First-principles data

Crystal & Space group & Theory & Result \\
\hline
Pd$_{3}$ScSn$_{2}$ & Cmmm & r2SCAN & Drude plasma energy ħΩ_p 4.24 eV; root-mean-square Fermi velocity 5.54 ×10⁵ m/s; ρ$_{0λ}$ product 16.9 ×10⁻¹⁶ Ω m²; min. plasma freq. 3.31 eV; largest principal value of ω$_{p}$ 4.77 eV; product of bulk resistivity and mean free path (ρ$_{0λ}$) along the optimal axis 13.2 ×10⁻¹⁶ Ω m² \\
C6H10CdCl4N2 & P21/c & HSE06 & calculated E$_{g}$ 4.9 eV \\
Br$_{6}$NaRbTc & P-31c & r2SCAN+rVV10 shifted to the HSE06 gap & photon energy at which the direct absorption coefficient reaches 1 μm⁻¹ 3.04 eV; calculated absorption edge offset above E$_{g}$ 0.07 eV; photon energy at which the direct absorption coefficient reaches 10 μm⁻¹ 3.15 eV; linear absorption coefficient (direct transitions, 589 nm) 0.00 per μm; ideal solar cell efficiency for a 0.5 μm thick absorber with direct absorption only 4.2 % \\
MnO$_{5}$Se$_{2}$ & Pbcn & HSE06 & calculated E$_{g}$ 3.6 eV \\